Simulation summary

formula; symmetry; system; functional; remark; result
orthorhombic Sr3CaO4; No. 65; vanadium-for-calcium substitution; r2SCAN with HSE06 band edges; -; PL FWHM (300 K, hole capture, initial charge +1) 0.69 eV
normal spinel Mg2TiO4; Fd-3m; N on O's site; HSE06 hybrid DFT; -; "(0/+1) CTL above the VBM 1.87 eV; (0/+1) CTL below the CBM 4.43 eV; (-1/0) CTL above the VBM 2.77 eV; (-1/0) CTL below the CBM 3.53 eV"
monoclinic platinum triiodide; No. 15; H_{i}; r2SCAN+rVV10 with HSE06 band edges; -; "(0/+1) CTL above the VBM 0.98 eV; (0/+1) CTL below the CBM 0.02 eV"
orthorhombic silver metasilicate; No. 19; Sr_{Ag}, 4a position, fractional coordinates 0.1, 0.13, 0.62, equilibrated with the crystal's decomposition phases; r2SCAN with HSE06 band edges; further charges may be stable; defect formation energy E^f for a mid-gap Fermi level 1.28 eV